With DFT (r2SCAN), we obtain for Lu2 O7 Ta2 in Fd-3m, cubic a D(E_F) with spin-orbit interaction of 0.09 per eV per atom and a cohesive energy with SOC of 7.23 eV/atom.
With r2SCAN+rVV10, we obtain for B1 Se2 Ta2 in R-3m, rhombohedral a D(E_F) with spin-orbit interaction of 0.30 per eV per atom.
With DFT (r2SCAN), we obtain for Hf4 N5 Sc1 in R-3m, rhombohedral a D(E_F) with spin-orbit interaction of 0.27 per eV per atom and a cohesive energy with SOC of 7.17 eV/atom.
Calculations on double perovskite Sr2CuOsO6 with DFT (r2SCAN) yield a D(E_F) with spin-orbit interaction of 0.48 per eV per atom.
With r2SCAN+rVV10, we obtain for Ba2 Rh1 Sn1 in R3m, rhombohedral a D(E_F) with spin-orbit interaction of 0.95 per eV per atom.
Calculations on Pr1 Se1 Te2 in Cmcm, orthorhombic with r2SCAN+rVV10 yield a D(E_F) with spin-orbit interaction of 0.17 per eV per atom.
With r2SCAN+rVV10, we obtain for Se4 Sn1 Ti1 in C2/m, monoclinic a D(E_F) with spin-orbit interaction of 0.25 per eV per atom.
With r2SCAN+rVV10, we obtain for Pd3 Pt1 Se8 in R-3m, rhombohedral a D(E_F) with spin-orbit interaction of 0.19 per eV per atom.
Calculations on Hf2 Te3 in R-3, rhombohedral with r2SCAN+rVV10 yield a D(E_F) with spin-orbit interaction of 0.37 per eV per atom.
With DFT (r2SCAN), we obtain for NaIr2P2 in I4/mmm a D(E_F) with spin-orbit interaction of 0.22 per eV per atom and a cohesive energy with SOC of 4.73 eV/atom.
Calculations on C1 Ga1 Hf2 in P63/mmc, hexagonal with DFT (r2SCAN) yield a D(E_F) with spin-orbit interaction of 0.25 per eV per atom.
With DFT (r2SCAN), we obtain for C1 Ga1 Ta2 in R3m, rhombohedral a D(E_F) with spin-orbit interaction of 0.38 per eV per atom.
Calculations on Ca3 Ir1 in Cmcm, orthorhombic with r2SCAN+rVV10 yield a D(E_F) with spin-orbit interaction of 0.57 per eV per atom and a cohesive energy with SOC of 3.62 eV/atom.
Calculations on ytterbium nickel borocarbide in I4/mmm, tetragonal with DFT (r2SCAN) yield a D(E_F) with spin-orbit interaction of 0.76 per eV per atom.
With r2SCAN+rVV10, we obtain for Ca2 Co1 Ir1 in R3m, rhombohedral a D(E_F) with spin-orbit interaction of 0.47 per eV per atom and a cohesive energy with SOC of 4.21 eV/atom.
With r2SCAN+rVV10, we obtain for Ca2 Ir1 La1 in Amm2, orthorhombic a D(E_F) with spin-orbit interaction of 0.49 per eV per atom and a cohesive energy with SOC of 4.17 eV/atom.
With r2SCAN+rVV10, we obtain for Se4 Sn3 in R-3m, rhombohedral a D(E_F) with spin-orbit interaction of 0.35 per eV per atom.
Calculations on C2 Ho2 Re1 in Pnma, orthorhombic with DFT (r2SCAN) yield a D(E_F) with spin-orbit interaction of 0.38 per eV per atom.
Calculations on Ru2 Se1 Te3 in Pm, monoclinic with r2SCAN+rVV10 yield a D(E_F) with spin-orbit interaction of 0.22 per eV per atom.
With DFT (r2SCAN), we obtain for Hf1 N2 Ti1 in R-3m, rhombohedral a D(E_F) with spin-orbit interaction of 0.39 per eV per atom and a cohesive energy with SOC of 6.95 eV/atom.
Calculations on Cu1 Sn1 Ti1 in P63mc, hexagonal with DFT (r2SCAN) yield a D(E_F) with spin-orbit interaction of 0.39 per eV per atom.
Calculations on MnGeTe4 in P2/m with r2SCAN+rVV10 yield a D(E_F) with spin-orbit interaction of 0.50 per eV per atom.
Calculations on Mn2TeSe3 in Pm with r2SCAN+rVV10 yield a D(E_F) with spin-orbit interaction of 0.34 per eV per atom.
With DFT (r2SCAN), we obtain for Gd1 Pt2 Sn1 in P63/mmc, hexagonal a D(E_F) with spin-orbit interaction of 0.45 per eV per atom.